{"formula": "Ti2CoSb", "sg": "P21/m", "case": "on the lattice of Zr2CoSb", "xc": "LDA", "calculated energy band gap [eV]": 0.00}
{"formula": "C10H6O6", "sg": "C2/c, monoclinic", "case": "at 3 GPa", "xc": "HSE06+D3(BJ)", "calculated energy band gap [eV]": 3.19}